Task: estimate the r2SCAN+rVV10 result for the (210) surface of Ca3PtN in Pm-3m.
Answer: surface energy 1.0 J m-2

Q: What does DFT-PBE give for the (102) surface of VCr in P4/nmm (no spin)?
A: The surface energy is 2.9 J m-2.

Task: estimate the DFT-r2SCAN result for the (110) surface of half-Heusler MgNiSb in F-43m (no spin).
Answer: surface energy 1.1 J m-2

Q: What does DFT-r2SCAN give for the (001) surface of B19 WIr in Pmma?
A: The surface energy is 2.7 J m-2.

Q: What does DFT-PBE give for the (102) KCu4S3 surface in #123?
A: The surface energy is 0.2 J m-2.

Task: estimate the DFT-r2SCAN result for the (101) AcGaGe surface in #74.
Answer: surface energy 0.9 J m-2

Task: estimate the DFT-r2SCAN result for the (221) AlSi3C4 surface in #215.
Answer: surface energy 2.4 J m-2

Q: What does DFT-r2SCAN give for the (11-21) HfZr2 surface in #187?
A: The surface energy is 1.9 J m-2.

Q: What does r2SCAN+D4 give for the (10-11) Cu2HfBr6 surface in #148?
A: The surface energy is 0.1 J m-2.

Q: What does DFT-r2SCAN give for the (001) KPt2P2 surface in #12?
A: The surface energy is 0.4 J m-2.

Task: estimate the r2SCAN+rVV10 result for the (11-20) surface of CuSbTe2 in P63mc.
Answer: surface energy 0.4 J m-2

Task: estimate the DFT-r2SCAN result for the (001) K3W2Co4As6 surface in #119 (a different cut).
Answer: surface energy 0.6 J m-2

Task: estimate the DFT-r2SCAN result for the (111) surface of BaPtP in P213.
Answer: surface energy 0.8 J m-2

Q: What does r2SCAN+rVV10 give for the (100) surface of Y2OsHg in Fm-3m?
A: The surface energy is 1.8 J m-2.

Task: estimate the DFT-r2SCAN result for the (110) LaAu surface in #63.
Answer: surface energy 1.0 J m-2

Task: estimate the DFT-r2SCAN result for the (100) Ca6GaBiO2 surface in #225.
Answer: surface energy 0.8 J m-2

Task: estimate the r2SCAN+rVV10 result for the (100) NaCl-type ThAs surface.
Answer: surface energy 1.0 J m-2

Q: What does r2SCAN+D4 give for the (010) ZnSbO2Br surface in #63?
A: The surface energy is 0.1 J m-2.

Task: estimate the r2SCAN+rVV10 result for the (100) surface of orthorhombic GeS in Pnma.
Answer: surface energy 0.2 J m-2

Task: estimate the DFT-r2SCAN result for the (100) surface of Rh3Te2 in Cmcm.
Answer: surface energy 0.8 J m-2

Q: What does DFT-r2SCAN give for the (210) LiCaPtSb surface in #216?
A: The surface energy is 0.6 J m-2.

Q: What does r2SCAN+rVV10 give for the (011) ZrPt surface in #51?
A: The surface energy is 1.9 J m-2.

Task: estimate the DFT-r2SCAN result for the (10-12) HfZrO2 surface in #174.
Answer: surface energy 1.6 J m-2

Task: estimate the r2SCAN+rVV10 result for the (331) ScPd2Tl surface in #225.
Answer: surface energy 1.5 J m-2

Task: estimate the DFT-r2SCAN result for the (102) surface of CaNiN in P42/mmc (no spin).
Answer: surface energy 1.5 J m-2

Q: What does DFT-r2SCAN give for the (110) YNiSb surface in #216 (spin polarisation off)?
A: The surface energy is 1.4 J m-2.

Task: estimate the DFT-r2SCAN result for the (0001) Sr2Ir3Ge surface in #166.
Answer: surface energy 0.7 J m-2

Q: What does r2SCAN+rVV10 give for the (0001) CaMo2N3 surface in #160?
A: The surface energy is 1.7 J m-2.

Task: estimate the r2SCAN+rVV10 result for the (111) ThPt surface in #63.
Answer: surface energy 1.4 J m-2

Q: What does DFT-r2SCAN give for the (010) BaPr3Ni4 surface in #13 (spin polarisation off)?
A: The surface energy is 0.3 J m-2.

Q: What does r2SCAN+rVV10 give for the (0001) TlSn2As2 surface in #166 (a different cut)?
A: The surface energy is 0.5 J m-2.

Task: estimate the r2SCAN+rVV10 result for the (11-21) surface of ThRu3Si2 in P6/mmm.
Answer: surface energy 2.2 J m-2